Simulation summary

Crystal, Space group, Theory, Electronic DOS in a window of about ±0.2 eV centered on the Fermi energy [states/eV per atom]
SrAg2GaS4, No. 121, WC, 0.352